Simulation summary

## first transition state in the aqueous cleavage of the Ge-Ge bond of Ge(GeH3)(OH)2-GeH3 (a cluster model of germanium) by OH⁻, 6 further explicit waters, etchant at 1 mol/L, associative path; at this point: Ge-O forms and H transfer
ωB97M-V/SMD//B3LYP-D4 results
Wiberg bond order (WBO) of the germanium–germanium bond to the leaving group: 0.94
charge of the central Ge in Knizia's intrinsic atomic orbital scheme: 0.92 e
leaving Ge atom charge (IAO): 0.26 e
Wiberg bond order of the Ge–O bond being formed: 0.08

## second transition state in the aqueous cleavage of the Ge-Ge bond of Ge(GeH3)(OH)2-GeH3 (a cluster model of germanium) by HF, 6 further explicit waters, etchant at 1 mol/L, associative path; at this point: Ge-Ge breaks
ωB97M-V/SMD//B3LYP-D4 results
Wiberg bond order (WBO) of the germanium–germanium bond to the leaving group: 0.09
charge of the central Ge in Knizia's intrinsic atomic orbital scheme: 1.35 e
leaving Ge atom charge (IAO): -0.39 e

## first transition state in the aqueous oxidation of the Ge-Ge bond of Ge(GeH3)(OH)F-GeH3 (a cluster model of germanium) by HO2⁻, 3 further explicit waters, etchant at 1 mol/L, multistep oxidation; at this point: Ge-O forms
ωB97M-V/SMD//B3LYP-D4 results
Wiberg bond order (WBO) of the germanium–germanium bond to the leaving group: 0.93
charge of the central Ge in Knizia's intrinsic atomic orbital scheme: 0.95 e
leaving Ge atom charge (IAO): 0.27 e